AlInZnO₄ (Cmcm) | DFT-HSE06 | absolute Raman efficiency of the dominant line above 50 cm⁻¹ at the HSE06 level: 3.3 10⁻⁹ per cm and steradian | HSE06 Raman efficiency summed over all non-longitudinal modes above 50 cm⁻¹: 15.8 10⁻⁹ per cm and steradian | integrated intensity of the strongest Raman mode normalized to the total spectral area, calculated with HSE06: 21 % | ω_max(Γ) in HSE06 without LO-TO splitting: 792 cm-1